Computed values

formula	space group	case	theory	remark	result
α-AuTi3	Pm-3m, no. 221	(111) surface, 11.6 Å film	r2SCAN meta-GGA	-	E_surf 2.0 J/m^2
ScAl3N4	Pm-3m	neutral Sc-on-Al antisite, 32-atom cell	r2SCAN meta-GGA	-	avg. 1NN radial relaxation around the defect (+ outward, − inward) 0.087 Å; maximum host-atom displacement 0.093 Å
tin nitride	I41/amd, no. 141	Al-for-Sn substitution (AlSn) (4-fold site), 1 in 12	PBEsol+D3(BJ)	doubtful	total spin moment ms of the cell 0.976 μB
ordered MgGe0.5Si0.5O3	R3, no. 146	neutral Mg-on-Si antisite defect (MgSi), 40-atom cell	HSE03	-	computed width of the largest electronic gap close to EF 5.310 eV; computed E_LUMO − E_HOMO 0.131 eV; total spin moment ms of the cell 2 μB; largest atomic spin magnetic moment 0.253 μB
CaMgF4	P4/mmm, no. 123	Na-for-Ca substitution (NaCa), 1 in 4	r2SCAN meta-GGA	-	ΔE_sub 7.1 eV
B2NP	R3m, no. 160	neutral B-on-N antisite defect (BN), 28-atom cell, from the pure elements	DFT (PBE)	doubtful: it includes the strain energy of another functional's geometry	energy of formation 2.0 eV
Ti6CN5	P-1, no. 2	-	r2SCAN meta-GGA	-	a-axis lattice constant 2.999 Å; lattice constant b 5.206 Å; cell length c 7.952 Å
La2Pd2Cd	P4/mbm, no. 127	(101) surface, 7.0 Å film	MACE-MPA-0 (machine-learned potential)	-	E_surf 0.9 J/m^2
ZrSi2-type hafnium disilicide	-	-	DFT (PBE)	-	electronic DOS in a window of about ±0.2 eV centered on the Fermi energy 0.230 states/eV per atom
Sc3AlO6	R3	-	SevenNet-0+D3(BJ) (machine-learned potential)	-	B0 189 GPa
Li2SrNb2O7	Cmcm	neutral H interstitial, 24-atom cell	DFT (PBE)	-	computed width of the largest electronic gap close to EF 2.051 eV; computed E_LUMO − E_HOMO 0.000 eV
Se2S7	P1, no. 1	-	PBEsol+D3	doubtful: it includes the strain energy of another functional's geometry	ΔHf -0.1 eV/atom